Simulation summary

According to B2GP-PLYP-D3(BJ)//ωB97X-D3(BJ), the gas-phase dissociative electron attachment e⁻ + Fe(PF3)3 → Fe(PF3)2 + PF3⁻ (remark: not checked against measurements; spin-contaminated) has a reaction threshold energy from thermochemistry at 0 K of 2.08 eV.

At the r2SCAN-D4//ωB97X-D3(BJ) level, the gas-phase dissociative ionization e⁻ + InMe3(OH2) → InMe3 + H2O⁺ + 2 e⁻ (remark: not checked against measurements) shows a reaction threshold energy from thermochemistry at 0 K of 12.78 eV.

At the PBE0-D3(BJ)//ωB97X-D3(BJ) level, the gas-phase ion-pair formation e⁻ + ZrMe → Zr⁺ + CH3⁻ + e⁻ (remark: not checked against measurements; a ground state's spin is unsure; an atom's spin-orbit lowering may be too small) shows a reaction threshold energy from thermochemistry at 0 K of 9.14 eV.

At the B2GP-PLYP-D3(BJ)//ωB97X-D3(BJ) level, the ionizing electron collision that splits a free RhCl molecule to give Cl + Rh⁺ + 2e (remark: not checked against measurements; an atom's spin-orbit lowering may be too small) shows a reaction threshold energy from thermochemistry at 0 K of 10.87 eV.

According to PBE0-D3(BJ)//ωB97X-D3(BJ), the CHCl₂ + Br⁺ + 2e⁻ channel in the electron ionization of gas-phase CHCl₂Br has a reaction threshold energy from thermochemistry at 0 K of 14.17 eV.

According to CCSD(T)//ωB97X-D3(BJ), dissociative electron capture by gaseous SbFCl₂ to give SbFCl + Cl⁻ (remark: not checked against measurements) has a reaction threshold energy from thermochemistry at 0 K of -0.04 eV.

According to B2GP-PLYP-D3(BJ)//ωB97X-D3(BJ), the reaction CCl₂BrI(g) + e⁻ → CClBrI⁺(g) + Cl⁻(g) + e⁻ (remark: not checked against measurements) has a reaction threshold energy from thermochemistry at 0 K of 6.96 eV.

According to CCSD(T)//ωB97X-D3(BJ), the gas-phase reaction of Sn(SiH₃) with a free electron to produce Sn and the SiH₃⁻ anion (remark: not checked against measurements; an atom's spin-orbit lowering may be too small) has a reaction threshold energy from thermochemistry at 0 K of 0.74 eV.

At the CCSD(T)//ωB97X-D3(BJ) level, the gas-phase dissociative ionization e⁻ + AsH(vinyl) → As(vinyl) + H⁺ + 2 e⁻ (remark: not checked against measurements) shows a reaction threshold energy from thermochemistry at 0 K of 16.49 eV.

According to B2GP-PLYP-D3(BJ)//ωB97X-D3(BJ), the gas-phase dissociative ionization e⁻ + InCl(OiPr) → In(OiPr) + Cl⁺ + 2 e⁻ (remark: not checked against measurements) has a reaction threshold energy from thermochemistry at 0 K of 14.84 eV.

At the PBE0-D3(BJ)//ωB97X-D3(BJ) level, the gas-phase dissociative electron attachment e⁻ + CF3CHF → CF3CH + F⁻ (parent molecule: 1,2,2,2-tetrafluoroethyl radical) (remark: not checked against measurements) shows a reaction threshold energy from thermochemistry at 0 K of 1.92 eV.

According to CCSD(T)//ωB97X-D3(BJ), the gas-phase dissociative electron attachment e⁻ + nOctSH → CH3CH2CH2CH2CH2CH2CH2⁻ + CH2SH (parent molecule: 1-octanethiol) (remark: not checked against measurements) has a reaction threshold energy from thermochemistry at 0 K of 3.47 eV.

At the B2GP-PLYP-D3(BJ)//ωB97X-D3(BJ) level, the gas-phase dissociative electron attachment e⁻ + SeH(NHMe) → SeH⁻ + NHMe (remark: not checked against measurements) shows a reaction threshold energy from thermochemistry at 0 K of 0.09 eV.

According to PBE0-D3(BJ)//ωB97X-D3(BJ), the gas-phase dissociative ionization e⁻ + Si(CF3)F → Si(CF3)⁺ (rearranged) + F + 2 e⁻ (remark: not checked against measurements) has a reaction threshold energy from thermochemistry at 0 K of 12.83 eV.

At the PBE0-D3(BJ)//ωB97X-D3(BJ) level, gas-phase OH⁺ formation via e⁻ + AlCl₂(OH) → AlCl₂ + OH⁺ + 2e⁻ (remark: not checked against measurements) shows a reaction threshold energy from thermochemistry at 0 K of 18.13 eV.

According to B2GP-PLYP-D3(BJ)//ωB97X-D3(BJ), the gas-phase ion-pair formation e⁻ + Rh(acac)(CO) → Rh(acac)⁻ + CO⁺ + e⁻ (acac: acetylacetonato) (remark: not checked against measurements; a ground state's spin is unsure) has a reaction threshold energy from thermochemistry at 0 K of 16.02 eV.

According to B2GP-PLYP-D3(BJ)//ωB97X-D3(BJ), the gas-phase dissociative ionization e⁻ + RhF2(NH2) → RhF(NH2) + F⁺ + 2 e⁻ (remark: not checked against measurements; a ground state's spin is unsure) has a reaction threshold energy from thermochemistry at 0 K of 20.81 eV.

According to r2SCAN-D4//ωB97X-D3(BJ), the gas-phase dissociative electron attachment e⁻ + SnMe2(NH2)2 → SnMe(NH2)2 + CH3⁻ (remark: not checked against measurements) has a reaction threshold energy from thermochemistry at 0 K of 2.61 eV.

According to B2GP-PLYP-D3(BJ)//ωB97X-D3(BJ), the gas-phase dissociative ionization e⁻ + LaH(NHMe)2 → La(NHMe)2⁺ (rearranged) + H + 2 e⁻ (remark: not checked against measurements) has a reaction threshold energy from thermochemistry at 0 K of 7.46 eV.

At the r2SCAN-D4//ωB97X-D3(BJ) level, the gas-phase dissociative ionization e⁻ + ZnEt(NEt2) → ZnEt⁺ + NEt2 + 2 e⁻ (remark: not checked against measurements) shows a reaction threshold energy from thermochemistry at 0 K of 9.91 eV.

According to CCSD(T)//ωB97X-D3(BJ), the gas-phase dissociative ionization e⁻ + Te(OH)(OiPr) → Te(OiPr) + OH⁺ + 2 e⁻ (remark: not checked against measurements) has a reaction threshold energy from thermochemistry at 0 K of 15.83 eV.

At the r2SCAN-D4//ωB97X-D3(BJ) level, the CrCl₄ + O⁺ + 2e⁻ channel in the electron ionization of gas-phase CrOCl₄ (remark: not checked against measurements) shows a reaction threshold energy from thermochemistry at 0 K of 16.18 eV.

According to ωB97M-V//ωB97X-D3(BJ), the gas-phase ion-pair formation e⁻ + LaMe2(OH) → LaMe2⁺ + OH⁻ + e⁻ (remark: not checked against measurements) has a reaction threshold energy from thermochemistry at 0 K of 8.80 eV.

At the r2SCAN-D4//ωB97X-D3(BJ) level, the gas-phase ion-pair formation e⁻ + CoCl2(C2H4) → CoCl(C2H4)⁺ + Cl⁻ + e⁻ (remark: not checked against measurements) shows a reaction threshold energy from thermochemistry at 0 K of 7.72 eV.

According to r2SCAN-D4//ωB97X-D3(BJ), gas-phase SH⁺ formation via e⁻ + Hf(SH)₂ → Hf(SH) + SH⁺ + 2e⁻ (remark: not checked against measurements) has a reaction threshold energy from thermochemistry at 0 K of 14.51 eV.

At the ωB97M-V//ωB97X-D3(BJ) level, the gas-phase ion-pair formation e⁻ + InMe3(NH3) → InMe3⁻ + NH3⁺ + e⁻ (remark: not checked against measurements) shows a reaction threshold energy from thermochemistry at 0 K of 10.54 eV.

According to r2SCAN-D4//ωB97X-D3(BJ), the gas-phase dissociative ionization e⁻ + Nb(vinyl)Cl4 → NbCl4⁺ + C2H3 + 2 e⁻ (remark: not checked against measurements) has a reaction threshold energy from thermochemistry at 0 K of 9.59 eV.

At the PBE0-D3(BJ)//ωB97X-D3(BJ) level, the gas-phase dissociative ionization e⁻ + AsH2Me → AsHMe + H⁺ + 2 e⁻ (remark: not checked against measurements) shows a reaction threshold energy from thermochemistry at 0 K of 16.63 eV.

According to PBE0-D3(BJ)//ωB97X-D3(BJ), the gas-phase dissociative electron attachment e⁻ + ZrMeCl2 → ZrCl2 + CH3⁻ (remark: not checked against measurements) has a reaction threshold energy from thermochemistry at 0 K of 3.16 eV.

According to B2GP-PLYP-D3(BJ)//ωB97X-D3(BJ), the gas-phase ion-pair formation e⁻ + SiMe3(NHMe) → SiMe3⁻ + NHMe⁺ (rearranged) + e⁻ (remark: not checked against measurements) has a reaction threshold energy from thermochemistry at 0 K of 9.49 eV.

At the r2SCAN-D4//ωB97X-D3(BJ) level, the gas-phase dissociative electron attachment e⁻ + SiHEt → SiEt + H⁻ (remark: not checked against measurements) shows a reaction threshold energy from thermochemistry at 0 K of 2.44 eV.

At the PBE0-D3(BJ)//ωB97X-D3(BJ) level, the gas-phase dissociative ionization e⁻ + TiEtCl3 → TiCl3 + C2H5⁺ + 2 e⁻ (remark: not checked against measurements) shows a reaction threshold energy from thermochemistry at 0 K of 10.20 eV.